Calculated properties

| Formula | Symmetry | System | Theory | Remark | Isotropic ¹¹B hyperfine coupling constant [MHz] | Axial part b of the boron-11 hyperfine tensor (where A∥ = a + 2b) [MHz] |
|---|---|---|---|---|---|---|
| h-boron nitride | No. 194 | N-on-B antisite defect, at the measured lattice, charge -1, spin 1/2, about Cs symmetry, nucleus: B with 3 N at 1.44 to 1.46 Å, 4.45 Å from the atom with the most spin, mean of 2 alike | DFT-HSE06 | a lower, rearranged state exists; in a test radical the isotropic part was over 25% off the all-electron value | 1.65 | 0.38 |